Computed values

[PBEsol] In1 Pd6 Sn1 (Fm-3m): formation energy from the elements = -0.5 eV/atom